First-principles data

* tetragonal Al₂PSb (space group P-4m2), +1% uniaxial strain along [100]: PBEsol on HSE06 bands with spin–orbit coupling electron mobility along the stress direction at 300 K 878.9 cm² V⁻¹ s⁻¹